DFT results

Within DD-PBE0 on HSE06 geometries, technetium replacing zirconium in baddeleyite (zirconium oxide) (charge +1, spin 1, about C1 symmetry, nucleus: Zr with 7 O at 2.04 to 2.28 Å, 3.43 Å from the atom with the most spin) (remark: not checked against measurements) is found to have a quadrupole interaction constant eQV_zz/h for zirconium-91 of -23.8 MHz.

An interstitial hydrogen atom paired with lanthanum replacing hafnium in ordered Hf0.5Zr0.5O2 in Pc (polar orthorhombic phase, Hf and Zr in alternate (001) planes, charge +1, spin 1/2, about C1 symmetry, nucleus: Zr with 7 O at 2.01 to 2.35 Å, 2.11 Å from the atom with the most spin) was studied in DD-PBE0 on HSE06 geometries (remark: a lower, rearranged state exists), where its quadrupole interaction constant eQV_zz/h for zirconium-91 equals -16.2 MHz and its integrated spin magnetization in the atom's Voronoi volume equals -0.011 electrons.